Computed values

Q: What does GGA-PBEsol give for Pd5Si (C2/m)?
A: The density is 10.91 g/cm³, the energy above competing phases is 5 meV/atom and the states at Fermi level is 0.53 per eV per atom.
Measurements on Pd5Si (monoclinic, P21) find a density of 10.76 g/cm³ (calculated from X-ray cell).

Q: What does r2SCAN+U give for Cu23PdO24 (P-1)?
A: The density is 6.22 g/cm³ and the energy above competing phases is 4 meV/atom.

Task: estimate the r2SCANh result for Hf5ZrN5 (C2/m).
Answer: density 12.57 g/cm³ and energy above competing phases 63 meV/atom

Q: What does r2SCAN meta-GGA give for Sr4OF6 (P42/nmc)?
A: The density is 4.13 g/cm³, the energy above competing phases is 36 meV/atom and the cohesive energy is 5.37 eV/atom.

Task: estimate the HSE06 hybrid DFT result for Mo4O11 (Pnma).
Answer: density 4.12 g/cm³

Q: What does r2SCAN+rVV10 give for In3Hg2Ag3Te8 (P-4)?
A: The density is 6.43 g/cm³, the energy above competing phases is 3 meV/atom and the cohesive energy is 2.72 eV/atom.

Task: estimate the r2SCAN meta-GGA result for LuB12 (Fm-3m).
Answer: density 4.91 g/cm³, energy above competing phases -28 meV/atom, cohesive energy 6.31 eV/atom and states at Fermi level 0.07 per eV per atom
In the lab, it shows a density of 4.866 g/cm³ (X-ray density).

Task: estimate the r2SCAN+rVV10 result for gamma-Ti3O5 (C2/c).
Answer: density 4.38 g/cm³, energy above competing phases 16 meV/atom and cohesive energy 6.90 eV/atom
In the lab, it shows a density of 4.35 g/cm³ (γ, monoclinic, X-ray density). In the lab, Ti3O5 (monoclinic, C2/m) shows a cohesive energy of 6.5978 eV per atom (0 K).

Q: What does r2SCAN meta-GGA give for CdPt2 (I41/amd)?
A: The density is 17.00 g/cm³, the energy above competing phases is -1 meV/atom, the cohesive energy is 4.44 eV/atom and the states at Fermi level is 0.42 per eV per atom.

Task: estimate the r2SCAN meta-GGA result for ordered BeSn0.5Ge0.5P2 (I-4).
Answer: density 3.70 g/cm³, energy above competing phases 14 meV/atom and cohesive energy 3.84 eV/atom

Q: What does r2SCAN0 give for Ba27O26Se (Fm-3m) (no spin)?
A: The density is 5.99 g/cm³.

Q: What does r2SCAN+U give for Mn24Si8O32ClF15 (P1)?
A: The density is 4.04 g/cm³ and the energy above competing phases is 5 meV/atom.

Task: estimate the r2SCAN+rVV10 result for SnCu2Se2S (Cmc21).
Answer: density 5.53 g/cm³, energy above competing phases 43 meV/atom, cohesive energy 3.71 eV/atom and states at Fermi level 0.01 per eV per atom

Q: What does r2SCAN meta-GGA give for BeZn3Se4 (P-43m)?
A: The density is 5.09 g/cm³, the energy above competing phases is 17 meV/atom and the cohesive energy is 3.15 eV/atom.

Q: What does r2SCAN+rVV10 give for ZnMg2As2 (P3m1)?
A: The density is 4.42 g/cm³, the energy above competing phases is 5 meV/atom and the cohesive energy is 2.89 eV/atom.

Task: estimate the r2SCAN meta-GGA result for NiInO3 (Pnma).
Answer: density 7.32 g/cm³, energy above competing phases 48 meV/atom, cohesive energy 4.53 eV/atom and states at Fermi level 0.13 per eV per atom

Task: estimate the r2SCAN meta-GGA result for BeSi12O24 (P1) (no spin).
Answer: density 1.84 g/cm³ and cohesive energy 6.33 eV/atom

Q: What does r2SCAN+rVV10 give for TmTlTe2 (R-3m)?
A: The density is 7.81 g/cm³ and the energy above competing phases is -51 meV/atom.
When TmTlTe2 (R-3m) is measured, the density is 7.58 g/cm³ (α-NaFeO2 type, X-ray density).

Q: What does r2SCAN meta-GGA give for NaScP2S6 (Fdd2)?
A: The density is 2.11 g/cm³, the energy above competing phases is -48 meV/atom and the cohesive energy is 3.98 eV/atom.

Task: estimate the r2SCAN meta-GGA result for Lu12Ta3ReO28 (C2).
Answer: density 9.73 g/cm³, energy above competing phases 19 meV/atom and cohesive energy 7.24 eV/atom

Task: estimate the r2SCAN meta-GGA result for Zr4Ga2AlC6 (P63/mmc) (no spin).
Answer: density 6.16 g/cm³, cohesive energy 6.52 eV/atom and states at Fermi level 0.075 per eV per atom

Q: What does r2SCAN meta-GGA give for MgV2O5 (Cmcm)?
A: The density is 3.40 g/cm³, the energy above competing phases is 32 meV/atom and the cohesive energy is 5.89 eV/atom.

Q: What does r2SCAN meta-GGA give for 6H-SiC?
A: The density is 3.22 g/cm³, the energy above competing phases is -300 meV/atom and the cohesive energy is 6.44 eV/atom.
As measured, it has a density of 3.2 g/cm³ (α (6H)) and a cohesive energy of 6.34 eV per atom (6H).

Task: estimate the r2SCAN meta-GGA result for delta-WN (P-6m2).
Answer: density 16.13 g/cm³, energy above competing phases 326 meV/atom, cohesive energy 6.53 eV/atom and states at Fermi level 0.49 per eV per atom
When it is measured, the density is 15940 kg/m³ (hexagonal).